At the r2SCAN on r2SCAN+rVV10 geometries level, a surface C atom (bonded to 3 H, and to Si of the adsorbate; 1.0 Å below the adsorbate-free surface's top heavy atom) beside reacted SiH2 (turned into CH5Si (with CH3 from the slab, on Si)) on α-cristobalite SiO2 (101) with a trimethylsiloxy grafting density of 2.4 nm⁻² and a surface OH density of 2.4 nm⁻² (adsorbate coverage of 0.61 per nm²) (remark: one of several forms of this termination; other products may be lower) shows a ground-state partial charge on C from Bader analysis of -0.73 e and a net Bader charge of the core-ionized carbon atom, core-hole charge included of -1.40 e.
According to r2SCAN on r2SCAN+rVV10 geometries, a Si atom (bonded to 2 N and 2 C) of intact adsorbed SiMe2(NMe2)2 on amorphous HfO2 with 6.7 F atoms/nm² (adsorbate coverage of 0.84 per nm²) (remark: one small patch, and a learned potential made the glass; the surface is metastable, as it has a lower form) has a ground-state partial charge on Si from Bader analysis of 2.90 e, a net Bader charge of the core-ionized silicon atom, core-hole charge included of 2.24 e and a change in adsorbate Bader electron population from the ground state to the core-hole state (overestimates electron transfer) of 0.12.